{"compound": "monoclinic ordered W₀.₅Mo₀.₅S₁.₅Te₀.₅", "space_group": "Pm", "method": "r2SCAN+D3(BJ)", "hole mass (harmonic mean over directions) [m_e]": 0.890}
{"compound": "monoclinic lanthanum tantalate (010) surface", "space_group": "C2/c", "system": "17.1 Å film", "method": "PBEsol", "surface energy [J/m²]": 1.2}
{"compound": "tetragonal KLi₂PS₄", "space_group": "I4̄2m", "system": "Li_{P}⁰, 32-atom cell, from the pure elements", "method": "r2SCAN", "defect formation energy [eV]": 2.9}
{"compound": "rhombohedral YFe₃", "space_group": "R3̄m", "system": "Co_{Fe} (site 1 of 3), 3.7% Co", "method": "PBEsol", "density of states within about 0.4 eV of the Fermi level [states/eV per atom]": 1.035, "spin polarisation near the Fermi level [%]": -12.63, "net spin moment of the cell [μB]": 43.94, "largest spin moment on one atom [μB]": 2.044}
{"compound": "orthorhombic Li₂PdO₂", "space_group": "Immm", "method": "AM05", "remark": "doubtful: it includes the strain energy of another functional's geometry", "energy of formation [eV per atom]": -1.4}
{"compound": "tetragonal Ti₄CN₃", "space_group": "P4/mmm", "system": "N_{C}⁰, 32-atom cell", "method": "LAK", "density of states within about 0.4 eV of the Fermi level [states/eV per atom]": 0.363}
{"compound": "Ga2Al3As5", "space_group": "I-4m2", "system": "(100) surface, 6.1 Å film", "method": "PBE+D3(BJ)", "ionization potential [eV]": 5.2}
{"compound": "rock-salt strontium sulfide (110) surface", "system": "16.9 Å film", "method": "r2SCAN", "mean distance to the nearest neighbour [Å]": 2.956, "distance between the film's outermost nuclei [Å]": 14.88, "shortest distance between two atoms [Å]": 2.892}
{"compound": "monoclinic Sc₃In₂GaN₆ (100) surface", "space_group": "C2/m", "system": "4.8 Å film", "method": "PBE", "work function [eV]": 4.0}
{"compound": "monoclinic Al₆P₂As₃Sb (010) surface", "space_group": "Cm", "system": "12.1 Å film", "method": "PBEsol", "ionization potential [eV]": 5.3}
{"compound": "monoclinic zinc metasilicate (001) surface", "space_group": "C2/m", "system": "11.0 Å film", "method": "PBEsol", "electron affinity [eV]": 4.8}
{"compound": "WMoSi4", "space_group": "C2/m", "system": "(100) surface, 15.6 Å film", "method": "PBE", "remark": "doubtful: it includes the strain energy of another functional's geometry", "surface energy [J/m²]": 2.5}
{"compound": "monoclinic Hg₇S₂Te₅", "space_group": "Cm", "method": "Stillinger-Weber (force field)", "volume [Å³ per atom]": 31}
{"compound": "trigonal Se", "space_group": "P3221", "system": "neutral H interstitial, 27-atom cell, from the pure elements", "method": "r2SCAN+D3(BJ)-ATM", "remark": "doubtful: it relaxed to a cell whose proportions differ from the given one's by over 8%", "defect formation energy [eV]": 0.9}
{"compound": "orthorhombic VGeSi (110) surface", "space_group": "F222", "system": "6.1 Å film", "method": "r2SCAN", "work function [eV]": 4.6}
{"compound": "HfZr2TiO8", "space_group": "Pm", "system": "Cl substituting for O (site 6 of 8), 1 in 16", "method": "PBEsol", "substitution energy [eV]": 3.7}
{"compound": "tetragonal tantalum arsenide (110) surface", "space_group": "I4₁md", "system": "6.1 Å film", "method": "HSE06", "theoretical band gap [eV]": 0.2}
{"compound": "rhombohedral NaLiMnTa₃O₈", "space_group": "R3m", "method": "r2SCAN", "remark": "doubtful: it includes the strain energy of another functional's geometry", "energy of mixing from Li2MnTa3O8 and Na2MnTa3O8 in the R3m structure [meV/atom]": -5.132}
{"compound": "orthorhombic AuSn₂ (100) surface", "space_group": "Pbca", "system": "6.9 Å film", "method": "PBE", "work function [eV]": 4.1}
{"compound": "portlandite CaH₂O₂", "system": "2D slab, 1 layer", "method": "r2SCAN+D3(BJ)", "theoretical smallest direct gap [eV]": 4.464}
{"compound": "trigonal Ga₂AlP₃ (112̄0) surface", "space_group": "P3m1", "system": "5.8 Å film", "method": "HSE06@PBE", "electron affinity [eV]": 4.8}
{"compound": "coloradoite (mercury telluride)", "system": "(110)-oriented surface, 13.8 Å film", "method": "HSEsol", "electron affinity [eV]": 4.5, "lab value": "HgTe (F-43m): electron affinity 5.5 eV"}
{"compound": "monoclinic HfSiN₂O", "space_group": "Cm", "method": "PBEsol", "remark": "doubtful", "hole mass (harmonic mean over directions) [m_e]": 1.440}
{"compound": "Sn2GeSi", "space_group": "R3m", "system": "(11-20) surface, 8.6 Å film, hydrogen-capped", "method": "HSEsol", "theoretical smallest direct gap [eV]": 1.649}
{"compound": "L-antimony(III) oxyfluoride", "space_group": "Pnma", "system": "Hᵢ⁰, 24-atom cell, from the pure elements", "method": "r2SCAN", "remark": "doubtful: it includes the strain energy of another functional's geometry", "defect formation energy [eV]": 1.6}
{"compound": "Li5CuO2S", "space_group": "P4/mmm", "system": "neutral S vacancy, 36-atom cell, from the pure elements", "method": "PBE", "defect formation energy [eV]": 4.6}
{"compound": "orthorhombic PdNiSi₂ (010) surface", "space_group": "Pmn2₁", "system": "10.7 Å film", "method": "AM05", "remark": "doubtful: it includes the strain energy of another functional's geometry", "surface energy [J/m²]": 2.0}
{"compound": "corundum-type titanium(III) oxide (0001) surface", "system": "7.0 Å film", "method": "PBEsol", "surface energy [J/m²]": 1.8}
{"compound": "hexagonal Zn₂In₂S₅", "space_group": "P6₃mc", "system": "2D slab, 1 layer", "method": "r2SCAN+D3(BJ)", "remark": "doubtful", "work function [eV]": 3.7}
{"compound": "hexagonal lanthanum oxide (0001) surface", "system": "18.6 Å film", "method": "r2SCAN+rVV10", "ionization potential [eV]": 5.8}
{"compound": "chalcopyrite silver indium selenide (110) surface", "system": "12.9 Å film", "method": "PBEsol+D3(BJ)-ATM", "electron affinity [eV]": 4.7}
{"compound": "trigonal Ta₂Nb₂CN₃", "space_group": "P3m1", "method": "PET-OMat-S (machine-learned potential)", "remark": "without LO-TO splitting", "top optical phonon [cm⁻¹]": 666}